Calculated properties

Q: What does optB88-vdW//rev-vdW-DF2 give for dissociation of adsorbed Rh(acac)(CO)2 into Rh(CO)2* and acac* on rhodium(111) bearing a CH3 precoverage of 6.4 nm⁻² (1.57 nm² cell, acac: acetylacetonate) (remark: the same calculation in rev-vdW-DF2 missed its lab check on clean surfaces' barriers; DFT didn't follow the whole path)?
A: The activation barrier from the adsorbed reactant is 2.92 eV and the energy of the transition state less that on the clean surface, both relative to the gas is 2.41 eV.

Task: estimate the RPBE//rev-vdW-DF2 result for dissociation of adsorbed cyclo[CH2CH2CH2CH2CH2CH2] into cyclo[CH2CH2CH2CH2CH2CH]* and H* on Ir(100) (remark: the reactant is unbound in this method, so this means little).
Answer: activation barrier from the adsorbed reactant 0.55 eV

Task: estimate the r2SCAN+rVV10//rev-vdW-DF2 result for the reaction Al(N(CH3)2)(acac)* → Al(acac)* + N(CH3)2* on Al/Cu-terminated θ-CuAl2(101) (acac: acetylacetonate) (remark: the same calculation in rev-vdW-DF2 missed its lab check).
Answer: activation barrier from the adsorbed reactant 0.88 eV

Q: What does r2SCAN+rVV10//rev-vdW-DF2 give for the reaction HCl* → Cl* + H* on Al/Co-terminated CoAl(110) precovered with 7.7 Cl per nm² (surface cell area 0.91 nm²) (remark: the same calculation in rev-vdW-DF2 missed its lab check on clean surfaces' barriers; the saddle is mainly another motion than the bond's breaking; the slab's lower magnetic state isn't used)?
A: The activation barrier from the adsorbed reactant is 0.36 eV and the reverse activation barrier from the separately adsorbed products is 1.72 eV.

Task: estimate the rev-vdW-DF2 result for the reaction SiIOCH3* → SiOCH3* + I* on Si-terminated ZrSi2(021) (axes c < a < b) (remark: this method missed its lab check).
Answer: activation barrier from the adsorbed reactant 0.18 eV

Task: estimate the RPBE//rev-vdW-DF2 result for the elementary step CHCC* → CHC* + C* on HfN(100) with mixed Hf/N termination (remark: the barrier may be too low, as DFT didn't follow the whole path; a much lower path may exist).
Answer: activation barrier from the adsorbed reactant 1.97 eV

Q: What does rev-vdW-DF2 give for (CH3)3CNH2* → CH3C(CH2)(CH3)NH2* + H* on Mo(110) precovered with 2.7 CH2CHCH2/nm² (surface cell area 1.12 nm²) (remark: this method missed its lab check on clean surfaces' barriers)?
A: The activation barrier from the adsorbed reactant is 0.62 eV and the energy of the transition state less that on the clean surface, both relative to the gas is 0.43 eV.

Task: estimate the optB88-vdW//rev-vdW-DF2 result for SiHC(CH3)(NCH3)2* dissociation to SiC(CH3)(NCH3)2* + H* at the (111) surface of nickel (remark: the same calculation in rev-vdW-DF2 missed its lab check; the saddle is mainly another motion than the bond's breaking; further bonds break past the saddle).
Answer: activation barrier from the adsorbed reactant 0.09 eV